First-principles data

Calculations on a 5-atom W cluster on bare Si(100), with buckled dimers (p(2×2)) (lowest form found, unreacted with the surface) with GGA-PBEsol (remark: the same calculation in r2SCAN+rVV10 missed its lab check; an atom lies within the surface; a larger cell may hold a lower, longer shape; rests on an intact structure that is metastable against reacting with the surface; a cluster changed between flat and heaped in this method; the flat form isn't level) yield a formation energy per metal atom (reference: bulk metal) of 1.84 eV, an E_b = (E_slab + n E_atom − E_cluster/slab)/n of 7.31 eV and a fragmentation energy into adsorbed clusters of 3 and 2 atoms of 1.64 eV.
With r²SCAN+rVV10, we obtain for an adsorbed palladium cluster of 2 atoms on the clean Ti-terminated TiN(111) surface (most stable configuration found, no reaction with the surface) (remark: this method missed its lab check; the program warned about an electronic state; the slab's magnetism may be an artefact; this method wrongly makes the bulk metal magnetic) a formation energy per metal atom (reference: bulk metal) of -0.63 eV.
With GGA-PBEsol, we obtain for a 3-atom Al cluster on a free monolayer of MoS2, with one top S in 16 missing (lowest form found, unreacted with the surface) (remark: the same calculation in r2SCAN+rVV10 missed its lab check; a much lower form may have been missed; a cluster changed between flat and heaped in this method; the flat form isn't level) a formation energy per metal atom (reference: bulk metal) of 0.68 eV and an E_b = (E_slab + n E_atom − E_cluster/slab)/n of 3.13 eV.